Simulation summary

According to HSE06, hexagonal GST-147 (+0.8% uniaxial strain parallel to [1-100]) has a calculated band gap of 0.51 eV. When GeSb4Te7 (amorphous) is measured, the optical gap is 0.5 eV (film, optical transmission). According to PBEsol+DMFT, HfFe5 in No. 216 (7.5 GPa) has a long-time d-shell moment in the paramagnet (maximum over sites) of 2.411 μ_B and a largest equal-time local magnetic moment of any d shell of 2.699 μ_B. According to r2SCAN, BaPtIn5 in No. 123 has a volume per atom of 26.3 Å3/atom. According to HSE06, CuBi2F8 in No. 12 has a calculated band gap of 4.08 eV. According to r2SCAN, ZrSi2C3 in No. 44 (-2.4% isotropic strain within the (100) plane) has a strain-induced change in total energy of 21.45 meV/atom and a mean in-plane stress σ∥ (positive = tensile) of -12.05 GPa. At the LDA level, SnHfO3 in No. 167 shows a harmonic average of the effective mass of holes over crystal directions of 0.518 m_e and a total energy with respect to the R3m structure of 60.67 meV/atom. According to AK13, ZrSn2N4 in No. 160 has a harmonic average of the effective mass of holes over crystal directions of 1.531 m_e. According to PBEsol, Ti4AuInC2 in No. 187 has a lowest q = 0 optical phonon frequency ν_opt (minus sign if imaginary) of 50.58 cm⁻¹, a basal-plane resistivity due to electron-phonon scattering at 300 K of 38.46 μΩ cm, a c-axis electron-phonon resistivity at 300 K of 145.4 μΩ cm, an e-ph coupling constant of 0.878 and an electronic mean free path at T = 300 K of 4.527 nm. At the PBEsol0 level, In6AlAs6Sb in No. 160 shows a calculated direct gap Eg,dir of 0.624 eV. According to LDA, In5AlP4As2 in No. 156 (remark: doubtful: the gap is so narrow that the bands may be inverted) has a harmonic average of the effective mass of holes over crystal directions of 0.087 m_e. At the r2SCAN level, InAl3AsSb3 in No. 8 (2 GPa) (remark: without LO-TO splitting) shows a highest Γ-point phonon frequency of 362 cm⁻¹. According to r2SCAN, MgGeP2O8 in No. 12 (-1% uniaxial strain parallel to [001]) has a distance from Mg to its farthest first-shell neighbor of 2.198 Å and an average Poisson strain of 0.106 %. According to PBEsol, BaMg2Sb2 in No. 164 has a total energy with respect to the I4/mmm structure of -28.98 meV/atom. According to PBEsol+SOC, CoNiCu in No. 107 has a magnetic moment of 0.73 μB/atom. At the MACE-MPA-0 (machine-learned potential) level, Cu2ZnZrSe4 in No. 121 shows an E_f of -0.60 eV per atom. At the HSE06 level, NiAs-type PtSn (remark: without LO-TO splitting) shows a highest Γ-point phonon frequency of 194 cm⁻¹. At the PET-OMAD-S (machine-learned potential) level, chalcopyrite CuBTe2 (remark: without LO-TO splitting) shows a highest Γ-point phonon frequency of 541 cm⁻¹. According to r2SCAN, Cs2BaZn2Se3S in Cm has a CBM effective mass of 0.30 m_e. According to PBEsol, TaNi2B4 in No. 71 has a bulk modulus K of 290 GPa. At the HSE06 level, WRh2Cu in No. 47 shows a lowest q = 0 optical phonon frequency ν_opt (minus sign if imaginary) of 109.5 cm⁻¹. At the vdW-DF-cx level, LiLuZn in No. 189 shows a D(E) averaged from about 0.4 eV below to about 0.4 eV above EF of 0.818 states/eV per atom. At the r2SCAN level, Y2Ir2Cu in No. 71 shows a lowest q = 0 optical phonon frequency ν_opt (minus sign if imaginary) of 89.47 cm⁻¹. At the r2SCAN level, AlB4P3As2 in No. 160 (6 GPa) (remark: without LO-TO splitting) shows a highest Γ-point phonon frequency of 800 cm⁻¹. At the PBEsol level, MgRuIrAl in No. 216 shows a ΘD (elastic) of 412.6 K. According to PBEsol, Cs2NaAsBr2Cl4 in I4/mmm has an E_f of -1.48 eV per atom. According to PBEsol, V2Ni2PtPd in Pmm2 (-1.5% biaxial strain in the (100) plane, other dimensions held) has a D(E) averaged from about 0.2 eV below to about 0.2 eV above EF of 0.813 states/eV per atom, a strain-induced change in total energy of 10.39 meV/atom and a mean in-plane stress σ∥ (positive = tensile) of -9.231 GPa. At the HSE06 level, Ba2PbGe in C2 shows a volume per atom of 37.6 Å3/atom. According to HSE06, RuNiZn2 in No. 123 (same cell size and shape as FeNiZn2) (remark: without LO-TO splitting) has a highest Γ-point phonon frequency of 244 cm⁻¹. According to PET-MAD-S 1.6 (machine-learned potential), In2GaAsBi2 in I-4m2 has a lowest q = 0 optical phonon frequency ν_opt (minus sign if imaginary) of 37.60 cm⁻¹. At the r2SCAN+rVV10 level, VNbW2C2 in No. 6 shows an E_f of -0.34 eV per atom. According to PET-MAD-S 1.6 (machine-learned potential), CuAuZnGeTe4 in I-4 has a volume per atom of 28.6 Å3/atom. According to r2SCAN+D3(BJ)-ATM, strontium fluorosilicate in No. 148 (same cell size and shape as CaSiF6) (remark: without LO-TO splitting) has a highest Γ-point phonon frequency of 730 cm⁻¹.